Simulation summary

w-aluminum nitride, defect pair of N-site C and Al-site Sc, charge 0, spin 1/2, about C3v symmetry, nucleus: N with 4 Al at 1.88 to 1.90 Å, 2.93 Å from the atom with the most spin, mean of 3 alike / r2SCAN on HSE06 geometries (remark: in a test radical the isotropic part was over 25% off the all-electron value) / a_iso(¹⁴N): 7.22 MHz / axial part b of the ¹⁴N hyperfine interaction (A∥ = a_iso + 2b): 2.67 MHz
hexagonal gallium nitride, defect pair of Ga-site Mg and Ga-site Zn, charge 0, spin 1, about Cs symmetry, nucleus: N with 2 Ga at 1.92 Å, 1 Zn at 2.08 Å and 1 Mg at 2.09 Å, with the most spin / PBEsol on HSE06 geometries (remark: probably depends on the cell's size; not a gapped ground state in this method) / a_iso(¹⁴N): 4.92 MHz / axial part b of the ¹⁴N hyperfine interaction (A∥ = a_iso + 2b): 7.37 MHz / quadrupolar coupling constant CQ for nitrogen-14: 1.49 MHz / net spin within the atom's Voronoi cell: 0.377 electrons
c-boron nitride, defect pair of N-site C and B-site Mg, charge +1, spin 1/2, about C1 symmetry, nucleus: N with 3 B at 1.52 to 1.53 Å and 1 Mg at 1.93 Å, with the most spin / HSE06 (remark: probably depends on the cell's size) / a_iso(¹⁴N): 16.0 MHz / axial part b of the ¹⁴N hyperfine interaction (A∥ = a_iso + 2b): 21.7 MHz / quadrupolar coupling constant CQ for nitrogen-14: 0.87 MHz / η: 0.27 / net spin within the atom's Voronoi cell: 0.382 electrons / site-projected net spin of s character (PAW sphere): 0.011 electrons